Task: estimate the r2SCAN result for a N vacancy in the core of a perfect screw dislocation in BN (boron nitride) (F-43m, no. 216) (Burgers vector 1/2⟨110⟩, line along ⟨110⟩, lowest-energy core found, one defect per 10.2 Å of dislocation line).
Answer: separation between the most favourable binding site and the centre of the dislocation core in charge state +1 0.7 Å and percentage excess in Voronoi volume, in the pristine core, at its preferred site in charge state +1 11.2 %